Simulation summary

When the (100) facet of Fe2Pd8Ag intermetallic [C2/m] (film 19.8 angstroms in thickness) is calculated with HSE12 (remark: doubtful: the cells may be in different spin or electronic states, so their differences needn't come from the stated change), the mean density of states in a window of roughly ±0.2 eV centred on EF is 0.295 states/eV per atom and the spin polarisation near the Fermi level is -38.84 %.
We ran hybrid DFT (HSE06) on the (10-10) facet of Ti3W3Al2 intermetallic [R32] (film 10.2 angstroms in thickness) and found that its mean density of states in a window of roughly ±0.2 eV centred on EF is 0.654 states/eV per atom.
We ran DFT (PBEsol) on the (110) surface of VWGe4 [C2/m] (6.1 Å film) and found that its mean density of states in a window of roughly ±0.2 eV centred on EF is 0.563 states/eV per atom.
We ran r²SCAN+SOC on Ta3Mo5 intermetallic [I4mm] and found that its mean density of states in a window of roughly ±0.2 eV centred on EF is 0.467 states/eV per atom.
When the (100) facet of Zr2Hf2CN [Cmmm] (film 15.1 angstroms in thickness) is calculated with DFT (r2SCAN), the mean density of states in a window of roughly ±0.2 eV centred on EF is 0.561 states/eV per atom.
We ran DFT (PBEsol) on the (100) facet of PtNi8 intermetallic [I4/mmm] (film 3.7 angstroms in thickness) and found that its mean density of states in a window of roughly ±0.2 eV centred on EF is 1.838 states/eV per atom, its spin polarisation near the Fermi level is -75.86 % and its maximum local spin moment is 0.805 Bohr magnetons.
We ran rev-vdW-DF2 on a sheet of SnAsSe3 [P63mc] (1 monolayer) and found that its mean density of states in a window of roughly ±0.2 eV centred on EF is 0.534 states/eV per atom.
When ErTl intermetallic [Pm-3m] is calculated with PBEsol+U, the mean density of states in a window of roughly ±0.2 eV centred on EF is 2.174 states/eV per atom, the average Fermi velocity is 1.754 10⁵ m/s, the spin polarisation near the Fermi level is -68.36 % and the maximum local spin moment is 2.999 Bohr magnetons.
When the (010) facet of tungsten boride (W4B3) [C2/m] (film 7.7 angstroms in thickness) is calculated with DFT (PBEsol), the mean density of states in a window of roughly ±0.2 eV centred on EF is 0.571 states/eV per atom.
We ran HISS on the (110) surface of RuZn4 [I4/m] (13.2 Å film) and found that its mean density of states in a window of roughly ±0.2 eV centred on EF is 0.155 states/eV per atom.
We ran GAM on the (11-20) facet of Mo2TaCN2 [P-6m2] (film 7.2 angstroms in thickness) and found that its mean density of states in a window of roughly ±0.2 eV centred on EF is 0.529 states/eV per atom.
We ran DFT (PBEsol) on the (110) surface of Nb8Ge [Fmmm] (8.3 Å film) and found that its mean density of states in a window of roughly ±0.2 eV centred on EF is 0.970 states/eV per atom.
We ran vdW-DF3-opt1 on Ca2LaRh [Cmcm] and found that its mean density of states in a window of roughly ±0.2 eV centred on EF is 0.665 states/eV per atom.
We ran MS0 on BaAg2Sb2 [P4/nmm] and found that its mean density of states in a window of roughly ±0.2 eV centred on EF is 0.324 states/eV per atom.
We ran DFT (PBEsol) on the (110) facet of MgSc3Pd2 intermetallic [P4/mmm] (film 9.5 angstroms in thickness) and found that its mean density of states in a window of roughly ±0.2 eV centred on EF is 0.968 states/eV per atom.
When Sc2SbSe [P-6m2] is calculated with DFT (r2SCAN), the mean density of states in a window of roughly ±0.2 eV centred on EF is 0.444 states/eV per atom and the average Fermi velocity is 4.336 10⁵ m/s.